Computed values

## ordered Mg0.125Zn0.875Se [F-43m, #216], free holes
HSE06 + SOC results
Seebeck coefficient S at T = 900 K and doping concentration 1e+18 cm⁻³: 671 μV K⁻¹
Seebeck coefficient S at T = 900 K and doping concentration 1e+19 cm⁻³: 473 μV K⁻¹
Seebeck coefficient S at T = 900 K and doping concentration 1e+20 cm⁻³: 280 μV K⁻¹
Seebeck coefficient S at T = 900 K and doping concentration 1e+21 cm⁻³: 117 μV K⁻¹

## rock-salt zinc(II) oxide [Fm-3m, #225], electrons in the conduction band
HSE06 + SOC results
Seebeck coefficient S at T = 900 K and doping concentration 1e+18 cm⁻³: -448 μV K⁻¹
Seebeck coefficient S at T = 900 K and doping concentration 1e+19 cm⁻³: -255 μV K⁻¹
Seebeck coefficient S at T = 900 K and doping concentration 1e+20 cm⁻³: -95 μV K⁻¹